Computed values

| formula | space group | case | method | remark | result |
|---|---|---|---|---|---|
| loss of one H atom from adsorbed CH₃C(O)₂CHC(CH₃)O to the Rh(211) surface, leaving CH₃C(O)₂CHC(CH₂)O* and H* | - | - | optB88-vdW//rev-vdW-DF2 | the same calculation in rev-vdW-DF2 missed its lab check | E_a from the adsorbed reactant 0.40 eV |
| reduced-density amorphous InGaZnO₄ (ρ = 5.24 g cm⁻³) | - | O atom (bonded to 2 In and 1 Ga; to 2 In, 1 Ga and 1 Zn without the defect; 3.06 Å from the defect) at an O vacancy holding two H (charge +2; as one H on metal and a hydroxyl; the missing O was bonded to 2 In and 1 Ga; nearest metals Ga at 1.8 Å, In at 2.3 Å, In at 2.4 Å, Ga at 3.2 Å and In at 3.4 Å) | r²SCAN | such values missed their lab check; a learned potential made the glass | ¹⁷O QCC (C_Q) 3.28 MHz; EFG asymmetry parameter η 0.35 |
| Si | - | substitutional boron impurity neighboring cobalt in an interstitial position, charge 0, spin 1, about C3v symmetry, nucleus: Si with 1 B at 2.09 Å and 3 Si at 2.39 Å, 4.26 Å from the atom with the most spin | PBEsol on HSE06 geometries | - | spin density integrated over the atom's Voronoi cell 0.003 electrons |
| single Cu_Si defect 1.5 Å beneath the Si-terminated CoSi₂(111) surface | - | Cu moves off-site on relaxation | BEEF-vdW on rescaled rev-vdW-DF2 geometries | the same calculation in rev-vdW-DF2 missed its lab check on pure metals; the thin clean slab is slightly more stable with its upper planes slid | substitutional energy of Cu at the Si site (μ_Cu and μ_Si from the pure solids) 1.01 eV; energy of the impurity at this site relative to the same kind of site 6.1 Å deep (negative means more stable here) -0.23 eV |
| (3-aminopropyl)triethoxysilane adsorbed on bare W(110) | - | associative (non-dissociative) adsorption at 0.67 nm⁻² | r2SCAN+rVV10 | - | net atoms-in-molecules (Bader) charge on the adsorbate -0.25 e; adsorbate-induced work-function shift, Δφ -1.91 eV |
| decomposition of chemisorbed or physisorbed RhCl(CO)₂ to surface-bound Rh(CO)₂ and Cl on Al/Rh-terminated RhAl(110) | - | - | optB88-vdW//rev-vdW-DF2 | the same calculation in rev-vdW-DF2 missed its lab check; it probably has a faster way to split; no saddle was found on the path | proposed-path barrier height above the adsorbed initial state 0.14 eV; apparent activation energy along the proposed path, relative to the reactant in the gas phase -3.15 eV |
| monoclinic HfO2 | P21/c | F on O's site next to a vacancy of O, charge -2, spin 1/2, on the O site with 4 Hf at a mean 2.20 Å and the O site with 3 Hf at a mean 2.08 Å, about C1 symmetry, nucleus: F with 3 Hf at 2.11 to 2.25 Å, part of the defect, 3.77 Å from the atom with the most spin | PBEsol on HSE06 geometries | - | spin density integrated over the atom's Voronoi cell 0.001 electrons |
| H2O adsorbed on AlN(10-10), with one F on each top Al and one H on each top N | - | coverage 1.08 per nm², intact | ωB97M-V//r2SCAN+rVV10 | not checked against measurements | adsorption energy (negative if bound) -0.67 eV |
| SiOH on the Si-terminated (110) surface of Mo₅Si₃ | - | - | optB88-vdW//rev-vdW-DF2 | the same calculation in rev-vdW-DF2 missed its lab check | formation energy w.r.t. H₂O(g) + SiH₄(g) + H₂(g) -1.34 eV |
| zinc-blende GeSi | F-43m | Gd on Ge's site | r2SCAN with HSE06 band edges | not converged with the cell's size; a charge may not be stable; this method missed its lab check; 4f levels left out | charge-state transition level (0/1+) referenced to the VBM 0.27 eV; charge-state transition level (0/1+) under the CBM 0.82 eV; charge-state transition level (1−/0) referenced to the VBM 0.39 eV; charge-state transition level (1−/0) under the CBM 0.71 eV |
| rhodium–cesium neutral-atom pair in isolation | - | state: lowest found, energy reference: free atoms | scalar-relativistic MP2 | not checked against measurements | interatomic potential energy U(r) at r = 1.5 Å 24.34 eV |
| Cl-for-Ni substitution at the CSL interface of NiAl(110) and WC-type TaN(0001) (Ta-terminated) | - | Γ = 1/1.51 atoms/nm², 13:20 interface supercell, twisted by 16.1°, TaN lattice strained 1.5% and -0.6% | RPBE | the same calculation in r2SCAN missed its lab check; an idealized interface, with no sites tried inside the TaN; the conductor would break within itself first | Rice-Wang strengthening energy per solute atom (positive = strengthening, negative = embrittling), solute remaining on the NiAl surface -3.13 eV |
| tetragonal (P4mm) BaTiO₃(001) sandwiched between SrO-terminated SrRuO₃(001) electrodes under short-circuit conditions | - | 17 cation planes thick, ending in TiO2, cubic perovskite SrRuO3 strained to fit the film, abrupt single-domain model, at the interface that the polarization points toward | r2SCAN+rVV10 | not checked against measurements | interplanar distance from the film's interfacial cation layer to the nearest electrode plane 1.88 angstrom; buckling of the interfacial electrode plane 0.08 angstrom; areal Bader charge density of the nearer half of the electrode 0.93 e/nm²; ⟨q_Bader⟩ of the film's outermost O atoms -1.31 e; max. height of film O above the film's terminating cation layer -0.05 angstrom |
| alpha-Al₂O₃ | - | chlorine substituting for oxygen neighboring a native oxygen interstitial, charge +1, C1 symmetry, atom: the defect's O, with 1 O and 2 Al as neighbours | r²SCAN | the structure may be metastable in r2SCAN | largest principal self-force constant with all other atoms frozen 44.9 eV/Å²; on-site force constant along the intermediate principal axis (all other atoms fixed) 21.8 eV/Å²; lowest eigenvalue of the single-atom Hessian (all other atoms frozen) 6.80 eV/Å² |
| cyclo[C(CH3)CH2CH2CH2CH] adsorbed on Sc/Si-terminated ScSi(010) (axes c < a < b) | - | - | rev-vdW-DF2 | the program warned about an electronic state | shortest interfacial C–Sc bond, adsorbate C to surface Sc 2.66 angstrom; maximum C-C bond length within the adsorbate 1.54 angstrom |
| Nd-doped monoclinic HfO₂ (P21/c) with Nd on 6.25% of cation sites and charge-compensating vacancies on 1.56% of O sites | - | +2% biaxial strain relative to the polar phase's (001) plane, lowest-energy orientation for this phase, one Hf₃₀Nd₂O₆₃ SQS cell | PBEsol | not checked against measurements | average low-frequency dielectric constant at constant strain 18.6; strain-clamped static permittivity along the film normal, with both the long axis and the twofold axis in the plane of the film 21.1; direction-averaged optical permittivity 4.90; smallest principal value of ε_r^S (static) 15.7; ε_2^S (static, ε_1^S ≤ ε_2^S ≤ ε_3^S, principal values) 18.8; maximum principal static dielectric constant, strain-clamped 21.2 |
| amorphous Si₃N₄ functionalized with NH₂ (4.3/nm²) and NH (4.3/nm²) | - | etch step (*N)3Si(NH2) + H2O(g) → (*N)2Si(NH2)(OH) + *NH (H2O breaking the Si-N back bond), initial d(Si-N) = 1.72, 1.75, 1.77, 1.77 Å at the reacting Si, 1.77 Å bond broken, cell area 1.16 nm² | RPBE//r2SCAN+rVV10 | not checked against measurements; one patch of a glass that a learned potential made; one site of one small amorphous model; the surface is metastable, as it has a lower form | ΔE_ads prior to reaction (< 0 when bound) -0.19 eV; reaction energy at the most favourable site found (product relative to separated reactants) -0.06 eV |
| H-covered 4H-SiC(11-20) | - | reaction SiH2(g) + H* → SiH3* (insertion in a surface bond) at a surface Si atom, 1.07 nm² cell | r2SCAN+rVV10 | - | q_B(reacting H, TS) -0.78 e |
| third activated complex formed as the H₂PO₄⁻ ion breaks the Si–N bond of Si(NH₂)₃-N(SiH₃)₂ (a cluster mimicking silicon nitride) in aqueous solution | - | 3 further explicit waters, etchant at 1 mol/L, associative path; at this point: Si-N breaks | ωB97M-V/SMD//B3LYP-D4 | - | Si-N Wiberg bond order (bond to the leaving group) 0.18; intrinsic atomic orbital partial charge on the central silicon atom 1.76 e; IAO atomic charge on the departing N atom -1.16 e |
| gaseous TaCl4(acac)⁻ | - | doublet, anion of: (acetylacetonato)tetrachlorotantalum | ωB97X-D3(BJ) | - | maximum Hirshfeld spin population on a single Cl atom 0.03; Hirshfeld spin population on the acetylacetonato ligand 0.63 |
| polar orthorhombic (Pca21) ZrO2 with Y on 6.25% of the cation sites and Nb on 6.25% of the cation sites | - | clamped to the polar phase's (001) plane at -2% biaxial strain, in its own lowest orientation, one quasi-random Zr28Y2Nb2O64 cell | r2SCAN+rVV10 | - | effective coordination number of O 3.3; mean bond length of oxygen atoms 2.139 angstrom |
| HCl(ads) → Cl(ads) + H(ads) on Ir(111) at 5.8 nm⁻² O precoverage | - | slab cell with a surface area of 1.03 nm² | harmonic transition-state theory on rev-vdW-DF2 | this method missed its lab check on clean surfaces' barriers; an adsorbed state may be short-lived | base-10 logarithm of the forward reaction rate constant in s⁻¹ at 200 °C 11.4; base-10 logarithm of the forward reaction rate constant in s⁻¹ at 300 °C 11.6; base-10 logarithm of the forward reaction rate constant in s⁻¹ at 400 °C 11.7 |
| an As dangling bond (backed by two Ga and one As) near the interface of Al2O3 on As-terminated GaAs(001) | - | 1.2 Å into the GaAs from interface 1, the upper As-terminated (001) face of GaAs against Al2O3, total charge 0, reaction: As• + H2 → As-H + H | HSE06 | one path at one site in one model; the dangling bond's spin starts on another atom; a route with other bond changes is lower; the released atom ends up bonded, not free; not checked against measurements | energy of the transition state with respect to the neutral dangling bond plus free H₂ 0.60 eV |
| an extra Cu atom in amorphous MgAl2O4 | - | charge +1, mean over cells | r2SCAN+rVV10 on r2SCAN geometries | not checked against measurements; a learned potential made the glass | diffusion barrier for 10 Å of travel starting at the global-minimum site 1.76 eV |